Q: What does DFT (r2SCAN) give for ZrH4 in C2/c (remark: doubtful: it includes the strain energy of another functional's geometry)?
A: The energy difference ΔE with respect to the Cmcm phase is 778.7 meV atom⁻¹.